| Formula | Space group | System | Method | Remark | Thermopower at 900 K for a doping level of 1e+18 cm⁻³ [uV/K] | Thermopower at 900 K for a doping level of 1e+19 cm⁻³ [uV/K] | Thermopower at 900 K for a doping level of 1e+20 cm⁻³ [uV/K] | Thermopower at 900 K for a doping level of 1e+21 cm⁻³ [uV/K] |
|---|---|---|---|---|---|---|---|---|
| Mo1 O8 Ti1 Y2 | I-4 | hole-type charge carriers | r²SCAN+SOC | - | 862 | 664 | 465 | 266 |
| Ge7 Sn1 Te8 | R3m | hole-type charge carriers | r²SCAN+SOC | The undoped crystal's own electrons and holes change the coefficient by 10 μV/K or more up to 10¹⁸ per cm³ at 600 K and up to 10¹⁹ at 900 K, and the second set's often at heavier doping and lower temperature too. Those values hang on the gap, and on giving electrons and holes the same relaxation time. r2SCAN usually makes a gap too narrow. HSE06 gives these bands a gap of 0.53 eV | 91 | 244 | 232 | 72 |